1. Mg2Cd2I5Cl3, 2D sheet: DFT (LDA) ionization potential (IP) 6.2 eV
2. Hf2TiSnS8, sheet, +1.5% uniaxial strain in its plane, at right angles to a shortest lattice vector, other dimensions held: HSEsol (remark: doubtful: the step to a band edge, which was taken from another method's bands, may not hold here) ionization potential (IP) 7.0 eV